Al1 Ga1 La1 Zn2 (space group No. 44) by r²SCAN -> lattice constant a 4.244 Å, lattice constant b 4.260 Å, lattice constant c 10.84 Å, density 6.208 g/cm³, mean distance to the nearest neighbour 2.666 Å, shortest distance from Al to its first shell of neighbours 2.556 Å
Fe3 Pd3 Pt2 (space group No. 115), (001)-plane biaxial strain: +1.5% by PBEsol -> lattice constant a 3.849 Å, lattice constant c 7.488 Å, density 13.13 g/cm³, mean distance to the nearest neighbour 2.667 Å, shortest distance from Pd to its first shell of neighbours 2.650 Å, longest distance from Pd to its first shell of neighbours 2.722 Å
C2 N4 Si1 (space group No. 224) by HSE06 -> lattice constant a 6.636 Å, density 1.229 g/cm³, mean distance to the nearest neighbour 1.267 Å
Ag3 As1 O4 (space group No. 218) by r²SCAN -> lattice constant a 6.144 Å, density 6.622 g/cm³, mean distance to the nearest neighbour 1.959 Å, shortest distance from O to its first shell of neighbours 1.711 Å, longest distance from O to its first shell of neighbours 1.711 Å [observed: a = 6.12 Å (cubic (H2_1)), density 6.657 g/cm³]